1. Mo((CH3)3CN)2(N(CH3)2)2/SiH2I2 thermal ALD process for MoSi2 on the Si-terminated (112) surface of tetragonal MoSi2, doses: 10 Pa for 2 s then 100 Pa for 10 s, with 5 s purges: a mean-field microkinetic model on optB88-vdW//rev-vdW-DF2 (worse than guessing on published processes) (remark: this model missed its lab check; growth from the precursor alone may be false; the model has no sink for the precursor's carbon, so any that stays limits growth; some by-products' volatility is assumed; saturation is unsure, as dense layers rebuild the surface; no growth of MoSi2, with solid Si3N4 favoured; that may be false, as this functional puts deposition too far uphill; not yet steady) net Mo growth per cycle (300 °C) 0.0079 atoms/nm², net Si growth per cycle (300 °C) 0.016 atoms/nm²
2. thermal Mo ALD on Mo(111) with [MoO2(acac)2] as precursor and NH3 as co-reactant, doses: 10 Pa for 2 s then 100 Pa for 10 s, with 5 s purges, acac: acetylacetonate: a mean-field microkinetic model on RPBE//rev-vdW-DF2 (worse than guessing on published processes) (remark: this model missed its lab check; the precursor already loosens a ligand as it lands; the model has no sink for the precursor's carbon, so any that stays limits growth; saturation is unsure, as dense layers rebuild the surface; no growth of Mo, with solid Mo2C favoured; that may be false, as this functional puts deposition too far uphill; not yet steady) net Mo growth per cycle (300 °C) 0.012 atoms/nm²